When free-standing monolayer WSe2 (2H) under 4% biaxial tension is calculated with dielectric-dependent range-separated hybrid r2SCAN, the computed band gap, Eg is 1.95 eV.